Computed values

- BaAl2(P2O7)2 (space group No. 2): DFT-r2SCAN rms displacement along one axis at 0 K (Ba) 0.041 Å, rms displacement along one axis at 0 K (Al) 0.043 Å, rms displacement along one axis at 0 K (P) 0.038 Å, rms displacement along one axis at 0 K (O) 0.055 Å
- FeRuP4 (space group No. 10): DFT-r2SCAN rms displacement along one axis at 0 K (Fe) 0.034 Å, rms displacement along one axis at 0 K (Ru) 0.029 Å, rms displacement along one axis at 0 K (P) 0.042 Å